DFT results

With DFT-PBEsol, we obtain for HgS in Pmn2_1 (remark: doubtful: two programs disagree under PBEsol) an extinction coefficient at 589 nm of 1.204.
Calculations on As2CoP2Rh in Pc with DFT-PBEsol (remark: doubtful: two programs disagree under PBEsol) yield an extinction coefficient at 589 nm of 1.878.
Calculations on Sr2Pd3Au3Ga2 in C2/m with v2-sregTM (remark: doubtful) yield an extinction coefficient at 589 nm of 3.419.
Calculations on Cd3HgS4 in Pm-3m with r2SCAN+rVV10 (remark: doubtful) yield an extinction coefficient at 589 nm of 0.124.
With r2SCAN+D3(BJ), we obtain for Li substituting for Ge in GeS2 in P42/nmc (1 in 8) (remark: doubtful) an extinction coefficient at 589 nm of 0.197 and an extinction coefficient at 193 nm of 1.867.
With DFT-r2SCAN, we obtain for SeV in Pnma (remark: doubtful: two programs disagree under PBEsol) an extinction coefficient at 589 nm of 2.508.
With DFT-PBEsol, we obtain for OS7Sn4 in R3 (remark: doubtful) an extinction coefficient at 589 nm of 1.986.
With GW (G0W0 from r2SCAN), we obtain for AlGa3InSb5 in Cm (remark: doubtful) an extinction coefficient at 589 nm of 0.477.
Calculations on MoS3Se5W2Zr in Pm with r2SCAN+D3(BJ) (remark: doubtful) yield an extinction coefficient at 589 nm of 0.589.
Calculations on HfO3Pb in R-3c with ωB97X yield an extinction coefficient at 589 nm of 0.000 and an extinction coefficient at 193 nm of 0.000.
Calculations on Bi4SeTe5 in P2/m with r2SCAN+D3(BJ) (remark: doubtful) yield an extinction coefficient at 589 nm of 3.601.
Calculations on Cd2SeTe7Zn6 in Pmm2 with DFT-PBEsol (remark: doubtful) yield an extinction coefficient at 589 nm of 0.356 and an extinction coefficient at 193 nm of 2.420.